DFT results

Formula  Symmetry  Functional  E_form [eV per atom]
orthorhombic YFe2CAs  No. 63  r²SCAN  -0.50
Cu3GaO3  P63/mmc  r²SCAN  -0.81
monoclinic palladium titanium sulfide PdTiS2  No. 12  r²SCAN+rVV10  -1.14
Ga2Ge  Pmna  r²SCAN  0.06
tetragonal intermetallic HfMo2Mn  No. 99  r²SCAN  0.00
triclinic ordered NiCoSe0.5S3.5  No. 1  r²SCAN  -0.41
trigonal ZrAsF  No. 164  r²SCAN+rVV10  -1.90
monoclinic strontium aluminum tungsten nitride Sr3AlWN5  No. 15  r²SCAN  -1.23